A Ga atom (bonded to 5 O; 3.81 Å from the defect) at an O vacancy holding one H (charge +1; as H on metal; the missing O was bonded to 1 In, 1 Ga and 2 Zn; nearest metals Ga at 1.9 Å, Zn at 2.1 Å, Zn at 2.5 Å, In at 2.6 Å and Ga at 3.5 Å) in amorphous InGaZnO4 (cooled at 3 K/ps) was studied in LAK on r2SCAN geometries (remark: such values missed their lab check; a learned potential made the glass), where its quadrupole coupling C_Q of ⁷¹Ga equals -16.5 MHz.

A Ga atom (bonded to 4 O; 2.99 Å from the defect) at an O vacancy holding two H (charge 0; as two H on metals; the missing O was bonded to 3 Ga; nearest metals Ga at 1.6 Å, Ga at 2.2 Å, Ga at 3.1 Å, Zn at 3.2 Å and Ga at 3.3 Å) in amorphous Ga-Zn-O with Ga:Zn = 2:1 was studied in LAK on r2SCAN geometries (remark: such values missed their lab check; a learned potential made the glass), where its quadrupole coupling C_Q of ⁷¹Ga equals 22.1 MHz.

Within HSE06 on r2SCAN geometries, a Ga atom (bonded to 4 O; 2.85 Å from the defect) at an O vacancy (charge 0; the missing O was bonded to 3 Ga; nearest metals Ga at 1.5 Å, Ga at 1.7 Å, Ga at 2.0 Å, Ga at 2.8 Å and Ga at 3.1 Å) in amorphous Ga2O3 (remark: such values missed their lab check; a learned potential made the glass) is found to have a quadrupole coupling C_Q of ⁷¹Ga of 24.6 MHz.

Within DFT-r2SCAN, a Ga atom (bonded to 4 O at 1.81 to 1.89 Å) (the higher in coupling of 2 such) in amorphous oxide with a metal composition of In:Ga:Zn = 1:1:2 (pristine structure from quench run 2) (remark: such values missed their lab check; a learned potential made the glass) is found to have a quadrupole coupling C_Q of ⁷¹Ga of -11.5 MHz and a field-gradient asymmetry η of 0.47.

Within DFT-r2SCAN, a Ga atom (bonded to 5 O; 3.64 Å from the defect) at an O vacancy (charge 0; the missing O was bonded to 3 Ga; nearest metals Ga at 1.4 Å, Ga at 1.6 Å, Ga at 3.3 Å, Zn at 3.3 Å and Zn at 3.3 Å) in amorphous oxide with a metal composition of In:Ga:Zn = 1:3:2 (remark: such values missed their lab check; a learned potential made the glass) is found to have a quadrupole coupling C_Q of ⁷¹Ga of -17.7 MHz and a field-gradient asymmetry η of 0.49.

Within DFT-r2SCAN, a Ga atom (bonded to 4 O; 3.88 Å from the defect) at an O vacancy (charge +2; the missing O was bonded to 3 In and 1 Ga; nearest metals Ga at 2.2 Å, In at 2.3 Å, In at 2.4 Å, In at 2.5 Å and Zn at 3.2 Å) in amorphous oxide with a metal composition of In:Ga:Zn = 3:1:2 (remark: such values missed their lab check; a learned potential made the glass) is found to have a quadrupole coupling C_Q of ⁷¹Ga of 22.5 MHz and a field-gradient asymmetry η of 0.26.

Within DFT-r2SCAN, a Ga atom (bonded to 5 O; 3.87 Å from the defect) at interstitial H (charge -1; as H on metal; nearest metals In at 2.0 Å, Ga at 2.1 Å, In at 2.2 Å, Ga at 2.6 Å and Ga at 3.0 Å) in amorphous oxide with a metal composition of In:Ga:Zn = 2:2:1 (remark: such values missed their lab check; a learned potential made the glass; usually not the lowest form at this charge) is found to have a quadrupole coupling C_Q of ⁷¹Ga of -19.5 MHz and a field-gradient asymmetry η of 0.21.

A Ga atom (bonded to 4 O; 3.84 Å from the defect) at interstitial H (charge +1; as a hydroxyl; nearest metals Ga at 2.5 Å, Ga at 2.5 Å, Zn at 2.6 Å, Zn at 2.9 Å and Ga at 3.1 Å) in amorphous Ga-Zn-O with Ga:Zn = 5:1 was studied in HSE06 on r2SCAN geometries (remark: such values missed their lab check; a learned potential made the glass), where its quadrupole coupling C_Q of ⁷¹Ga equals 29.8 MHz.